Simulation summary

- BiOI, sheet, +2% uniaxial strain along a shortest lattice vector: PBE energy relative to the unstrained cell 2.438 meV/atom, uniaxial stress, positive in tension 1.405 N/m
- ScInGaN₃ [P3m1], -1.6% biaxial strain parallel to (101̄0): PET-OMAD-S (machine-learned potential) energy relative to the unstrained cell 6.451 meV/atom, mean in-plane stress, positive in tension -6.055 GPa
- WFe₂Al [Fm3̄m]: PET-OMat-S (machine-learned potential) (remark: not the ground state) formation energy -0.22 eV per atom
- CoNi₃Si₈ [Pm3̄m]: PBEsol (remark: doubtful) density of states within about 0.4 eV of the Fermi level 0.183 states/eV per atom